HSE06-D3(BJ)//r2SCAN+rVV10 run on H-terminated Si(111) (one H per surface Si atom), etch step (*Si)2SiI2 + I2(g) → (*Si)SiI3 + *SiI (I2 breaking the Si-Si back bond; once the site has reacted with 1 HI), 1.15 nm² supercell (remark: r2SCAN+rVV10 missed its lab check on barriers; a lower path may exist; other bonds change too; the saddle covers only part of the step) finished: activation barrier (from the adsorbed state) = 1.98 eV, transition-state energy (relative to the separated reactants) = 1.26 eV, reverse barrier (from an intermediate) = 0.23 eV, overall barrier (largest rise from any state to a later one) = 1.98 eV
HSE06-D3(BJ)//r2SCAN+rVV10 run on bare siloxane-terminated α-quartz SiO₂(0001), reaction N2H4 → NHNH2* + H* (dissociative adsorption), 1.44 nm² surface cell (remark: r2SCAN+rVV10 missed its lab check on barriers; another bond may react more easily; may be largely strain; the saddle covers only part of the step; the saddle may be that of another motion) finished: activation barrier (from the adsorbed state) = 2.56 eV, transition-state energy (relative to the separated reactants) = 2.23 eV
rev-vdW-DF2//r2SCAN+rVV10 run on clean Ge(001)-(2×1) apart from the reaction site, reaction PH* → P* + H* (decomposition of an adsorbed fragment; the group's H moves to a surface Ge atom that is two bonds from its site) bridging the two atoms of one dimer (Ge and Ge), surface cell area 2.56 nm² (remark: r2SCAN+rVV10 missed its lab check on barriers; other bonds change too; the surface rearranged as it relaxed) finished: activation barrier = 1.06 eV, reverse barrier = 0.44 eV
rev-vdW-DF2//r2SCAN+rVV10 run on GaAs(100)-(2×2) terminated by As dimers each carrying one H, etch step *Ga + *AsH + HF(g) + HF(g) → *Ga-F + *AsH-H + HF(g) (HF splitting its H-F bond over Ga and AsH, with a second HF as the proton's relay), surface unit cell of 1.28 nm² (remark: not checked against measurements) finished: activation barrier (from the adsorbed state) = 0.96 eV, transition-state energy (relative to the separated reactants) = 0.22 eV, reverse barrier (from an intermediate) = 0.92 eV
RPBE//r2SCAN+rVV10 run on β-Si₃N₄(0001) surface with 6.0 NH₂/nm² and 6.0 NH/nm², reaction N-H* + N-Ga(NH2)2* → (N)2Ga(NH2)* + NH3 (condensation; following N-H* + GaMe3 → N-GaMe2* + CH4 and then N-GaMe2* + NH3 → N-GaMe(NH2)* + CH4 and then N-GaMe(NH2)* + NH3 → N-Ga(NH2)2* + CH4; the grafted Ga is bonded to one N and one NH2 of the surface), 1.50 nm² surface cell (remark: not checked against measurements; a higher saddle may lie on the way; the saddle covers only part of the step) finished: activation barrier = 0.68 eV, reverse barrier (from the adsorbed products) = 0.61 eV
HSE06-D3(BJ)//r2SCAN+rVV10 run on hydroxylated rutile SnO₂(110) with 4.7 on-top OH and 4.7 bridging OH per square nanometre, reaction O-H* + O-ZnEt* → (O)2Zn* + C2H6 (later ligand exchange; following O-H* + ZnEt2 → O-ZnEt* + C2H6; the grafted Zn is bonded to one O and one OH of the surface), surface cell area 1.29 nm² (remark: r2SCAN+rVV10 missed its lab check on barriers; sensitive to the slab's thickness) finished: activation barrier = 0.83 eV, reverse barrier (from the adsorbed products) = 0.77 eV
r2SCAN+rVV10 run on otherwise H-saturated Si(001)(2×1), reaction I* + H* → HI(g) (recombinative desorption) at the two atoms of one dimer (Si-I and Ge-H), surface cell area 2.36 nm² (remark: this method missed its lab check on barriers; a lower path may exist; no saddle was found) finished: activation barrier = 2.81 eV
HSE06-D3(BJ)//r2SCAN+rVV10 run on GaN(0001) with 75 % F coverage relative to top-layer Ga, ligand transfer F* + SiHCl(CH3)2 → Cl* + SiHF(CH3)2, which hands Cl to a top Ga atom (originally bonded to 3 N and 3 F), surface unit cell of 1.40 nm² (remark: r2SCAN+rVV10 missed its lab check on barriers; a barrierless path may exist; a higher saddle may lie on the way; the polar slab has an unscreened field) finished: activation barrier (from the adsorbed state) = 0.65 eV, transition-state energy (relative to the separated reactants) = -1.04 eV, reverse barrier (from the adsorbed products) = 0.99 eV
RPBE//r2SCAN+rVV10 run on bare GaSb(110) slab, etch step *SbH + HCl(g) → Cl (on 1 Ga) + *SbH-H (HCl splitting its H-Cl bond; once the site has reacted with 1 HCl), 1.58 nm² supercell (remark: not checked against measurements) finished: activation barrier (from the adsorbed state) = 0.67 eV, transition-state energy (relative to the separated reactants) = 0.57 eV, reverse barrier = 0.57 eV
HSE06-D3(BJ)//r2SCAN+rVV10 run on hydroxylated m-HfO₂(-111) surface bearing 2.3 terminal and 2.3 bridging OH plus 2.3 H₂O per nm², reaction O-H* + ZrCp(NMe2)3 → O-Zr(C5H5)(NMe2)2* + HNMe2 (first ligand exchange), surface cell area 1.31 nm² (remark: r2SCAN+rVV10 missed its lab check on barriers) finished: activation barrier (from the adsorbed state) = 0.20 eV, transition-state energy (relative to the separated reactants) = -1.04 eV, reverse barrier (from the adsorbed products) = 0.38 eV
RPBE//r2SCAN+rVV10 run on AlN(10-10), otherwise clean, reaction B(C2H5)3(g) + NH2* → NH(B(C2H5)2)* + C2H6(g) (exchange with a surface group; the two bonds swap partners) at a surface Al atom, one N neighbour carrying H, 1.23 nm² slab cell (remark: not checked against measurements) finished: activation barrier (from the adsorbed state) = 1.73 eV, transition-state energy (relative to the separated reactants) = 1.29 eV, reverse barrier (from the adsorbed products) = 2.18 eV
rev-vdW-DF2//r2SCAN+rVV10 run on bare W(110), reaction W(CO)5* → W(CO)4* + CO* (further dissociation; following W(CO)6 → W(CO)5* + CO*; the grafted W is bonded to four W of the surface), 1.13 nm² cell (remark: not checked against measurements) finished: activation barrier (from the start of the path) = 0.26 eV, reverse barrier = 0.02 eV